First-principles data

| compound | space group | system | theory | remark | result |
|---|---|---|---|---|---|
| Zr8N7 | C2/m, no. 12 | P atom occupying a N lattice site (site 4 of 4), site fraction 1/14 | r2SCAN | - | lattice constant a 11.36 Å; b-axis length 6.574 Å; length of lattice vector c 5.670 Å; average distance from the dopant site to its 6 nearest neighbors 2.427 Å; ΔV_atom/V_atom 3.081 % |
| Hf2TiPt2NiAl3 | Amm2, no. 38 | - | BLYP | doubtful: the cell and its end members may not have kept one structure | E_mix (ref. Hf3Pt2NiAl3 and Ti3Pt2NiAl3, both P-62m) 5.456 meV atom⁻¹ |
| (10-10) BaMnP2S8 surface | P-3, no. 147 | 10.0 Å thick | LDA | - | maximum local spin moment 3.180 Bohr magnetons |
| Y4As3Te | Pmmm, no. 47 | I atom occupying a Te lattice site, site fraction 1/4 | HSE06 | - | D(E) averaged from about 0.4 eV below to about 0.4 eV above E_F 0.230 states/eV per atom |